First-principles data

We ran HSE06 on a neutral O vacancy defect (v_O) in beryllium aluminium oxide (Fd-3m, cubic) and found that its change of the net moment by a vacancy is 0.00 μB.
We ran HSE06 on BiAl3Te6 (P-31m, trigonal) and found that its calculated least direct gap is 1.44 eV and its calculated band gap with spin-orbit coupling is 1.09 eV.
When Ba3AgCdS3F3 (Pmmn, orthorhombic) is calculated with r²SCAN, the formation energy is -2.55 eV/atom.
When NaSrAlH2F4 (P321) is calculated with HSE06, the calculated least direct gap is 4.80 eV and the calculated band gap with spin-orbit coupling is 4.80 eV.
When a (011) slab of FeNiP6 (Pna21, orthorhombic) (without spin polarization) is calculated with r²SCAN (remark: may be polar), the surface energy is 1.14 J/m2.
We ran r2SCAN+rVV10 on AgIn10Se16 (P-4m2, tetragonal) (without spin polarization) and found that its calculated band gap is 0.00 eV.
We ran HSE06 on Hf3Ge7TcSiF32 (Pm, monoclinic) and found that its calculated band gap is 4.33 eV.
When NaSbS2 (P1) is calculated with r²SCAN, the formation energy is -0.79 eV/atom.